According to DFT-r2SCAN, Ta-doped Σ3 (111)[1-10] symmetric tilt grain boundary of fcc Rh (one solute atom per 0.75 nm²) (remark: not checked against measurements; the host has moments that may be an artifact) has a surface segregation energy from a substitutional site in bulk Rh, solute at its most stable site on either fracture surface (negative if bound) of -0.41 eV.